| crystal | case | theory | remark | result |
|---|---|---|---|---|
| a free-standing (011) film of 6 cation layers cut from polar orthorhombic (Pca21) ZrO2 | polar axis c, with 3 H2O taken up on each face and 1 × (H⁺ taken off on the positive face and H⁺ added on the negative face) per 38 Å² cell | r2SCAN+rVV10 | not checked against measurements; sensitive to the arrangement of H | vacuum level at the polarization's positive face minus that at its negative face 0.28 eV |
| free-standing Hf0.5Zr0.5O2 slab (parent phase: polar orthorhombic Pca21, orientation: (001), cation layers: 8) | polarization along the c axis, alternating Hf/Zr layers, per 26 Å² surface cell: 2 adsorbed H2O per side, 1 H⁺ moved from the positive to the negative side | LDA on r2SCAN+rVV10 geometries | not checked against measurements; sensitive to the arrangement of H | vacuum level at the polarization's positive face minus that at its negative face 0.61 eV |
| free-standing HfO2 slab (parent phase: polar orthorhombic Pca21, orientation: (111), cation layers: 5) | P_s along c, 1 × (F⁻ on the + face, H⁺ on the − face) adsorbed per cell of area 45 Å² | r2SCAN+rVV10 | not checked against measurements; sensitive to the arrangement of H | vacuum level at the polarization's positive face minus that at its negative face 1.43 eV; change in ionisation energy from the bare film (from the bulk band edge, mean of both faces) -0.17 eV |
| freestanding GaN thin film with (0001) orientation and 6 cation layers derived from the wurtzite structure (P63mc) | without adsorbed species | LDA on r2SCAN+rVV10 geometries | not checked against measurements; unsure, as the film's gap is nearly or fully closed in r2SCAN+rVV10 | vacuum level at the polarization's positive face minus that at its negative face -2.37 eV |